Al0.75Ga0.25As0.25Sb0.75–Al0.25Ga0.75As0.375Sb0.625 heterointerface on a (110) InP substrate / HSE06+SOC / valence band discontinuity ΔEv (positive if higher in Al0.75Ga0.25As0.25Sb0.75) -0.046 eV / computed bandgap of Al0.75Ga0.25As0.25Sb0.75 1.021 eV
PtO2/HfNCl van der Waals heterostructure / r²SCAN+rVV10 with HSE06 band edges (remark: this method failed a lab check: barrier for holes) / valence band discontinuity ΔEv (positive if higher in HfNCl) 0.795 eV
HfSi2 on Si(001), with segregated Mg / r²SCAN with HSE06 band edges (remark: this method failed its lab check) / electron injection barrier 0.40 eV / hole injection barrier 0.72 eV
crystalline Hf3MoN4/a-HfO2, with 7 O/nm² at the interface / r²SCAN with HSE06 band edges (remark: a learned potential made the glass; doubtful) / hole injection barrier 3.13 eV
Si0.8125Ge0.1875/Si0.25Ge0.75 on Si0.25Ge0.75(001) / HSE06+SOC / conduction band discontinuity ΔEc (positive if higher in Si0.25Ge0.75) 0.546 eV / valence band discontinuity ΔEv (positive if higher in Si0.8125Ge0.1875) -0.306 eV / computed bandgap of Si0.8125Ge0.1875 0.684 eV / computed bandgap of Si0.25Ge0.75 0.925 eV
Cr3Si (110)/ScNiBi (110) interface / r²SCAN+rVV10 (remark: this method failed a lab check: work of separation) / ideal work of separation 3.23 J m-2
F-43m InAs(110) on I-42d AgGaTe2(110) / r²SCAN+rVV10 with HSE06 band edges (remark: not checked against measurements) / valence band discontinuity ΔEv (positive if higher in InAs) -0.07 eV / conduction band discontinuity ΔEc (positive if higher in InAs) -0.84 eV
AuZn/Ga2AsP (110) / r²SCAN with HSE06 band edges (remark: this method failed its lab check) / electron injection barrier 1.27 eV / hole injection barrier 0.54 eV